1. Pt2SnSb2Te (space group P21), temperature: 300: Boltzmann equation in r2SCAN+rVV10 mean fractional phonon linewidth at room temperature from r²SCAN Boltzmann transport calculations 0.30 %, relative coherence contribution to the lattice thermal conductivity at room temperature (BTE, r2SCAN) 0.48 %